Simulation summary

compound & symmetry & theory & remark & formation energy per atom [eV atom⁻¹] \\
\hline
Ga4B4As6BiSb & Pm & PBEsol & - & 0.1 \\
PtCo2SiO4 & Fmm2 & HSE06 & - & -1.6 \\
NiCo2PdGe4 & Pm & LDA & - & -0.4 \\
PtCo4Mo & F-43m & LDA & doubtful: it includes the strain energy of another functional's geometry & -0.1 \\